DFT results

YbNi₄P₂ (P4₂/mnm, No. 136) was studied in r²SCAN, where its ytterbium 5d density of states at the Fermi energy per eV per ytterbium atom equals 0.42, its ytterbium 4f density of states at the Fermi energy per eV per ytterbium atom equals 1.18, its nickel 3d density of states at the Fermi energy per eV per nickel atom equals 0.76 and its phosphorus 3p density of states at the Fermi energy per eV per phosphorus atom equals 0.42.
Within r²SCAN, BaTiPt (P4/nmm) is found to have a barium 5d density of states at the Fermi energy per eV per barium atom of 1.19, a titanium 3d density of states at the Fermi energy per eV per titanium atom of 1.74 and a platinum 5d density of states at the Fermi energy per eV per platinum atom of 0.19.
Ag₄Al₅ (C2/m, No. 12) was studied in r²SCAN, where its silver 4d density of states at the Fermi energy per eV per silver atom equals 0.074 and its aluminum 3p density of states at the Fermi energy per eV per aluminum atom equals 0.27.
ZrW₂Mn₉ (R3̄m, No. 166) was studied in r²SCAN, where its zirconium 4d density of states at the Fermi energy per eV per zirconium atom equals 0.67, its tungsten 5d density of states at the Fermi energy per eV per tungsten atom equals 1.11 and its manganese 3d density of states at the Fermi energy per eV per manganese atom equals 0.79.